DFT results

crystal, space group, case, method, substitution energy [eV]
Cu3 Pd5, Cmmm, "Au on the Cu site (next to 2 Cu and 10 Pd), sublattice concentration 1/12", PET-MAD-S 1.6 (machine-learned potential), 0.2
rock-salt SnTe, Fm-3m, "Zr substituting for Sn, 1 in 16", SevenNet-l3i5 (machine-learned potential), -0.7